First-principles data

PET-OMAD-S (machine-learned potential) gives SnGe (P6_3mc) an E_form of 0.04 eV/atom.